AB-type thermal ALD of Mo on the Mo(111) surface (A = MoO2(acac)2, B = Al(CH3)3), doses: 10 Pa for 2 s then 100 Pa for 10 s, with 5 s purges, acac: acetylacetonate by a mean-field microkinetic model on r2SCAN+rVV10//rev-vdW-DF2 (worse than guessing on published processes) (remark: this model missed its lab check; the precursor already loosens a ligand as it lands; the model has no sink for the precursor's carbon, so any that stays limits growth; no growth of Mo, with solid C favoured; that may be false, as this functional puts deposition too far uphill) -> net growth per cycle (GPC) of Mo at 100 °C 0.00 atoms/nm², net growth per cycle (GPC) of Mo at 200 °C 0.00 atoms/nm²
thermal ALD of MoSi2 on Si-terminated hexagonal MoSi2(10-11) from Mo(CO)6, then SiH3Cl, doses: 10 Pa for 2 s then 100 Pa for 10 s, with 5 s purges by a mean-field microkinetic model on RPBE//rev-vdW-DF2 (worse than guessing on published processes) (remark: this model missed its lab check; the model has no sink for the precursor's carbon, so any that stays limits growth; no growth of MoSi2; that may be false, as this functional puts deposition too far uphill) -> net growth per cycle (GPC) of Mo at 100 °C 0.00 atoms/nm², net growth per cycle (GPC) of Si at 100 °C 0.00 atoms/nm², net growth per cycle (GPC) of Mo at 200 °C 0.00 atoms/nm², net growth per cycle (GPC) of Si at 200 °C 0.00 atoms/nm², net growth per cycle (GPC) of Mo at 300 °C 0.00 atoms/nm², net growth per cycle (GPC) of Si at 300 °C 0.00 atoms/nm²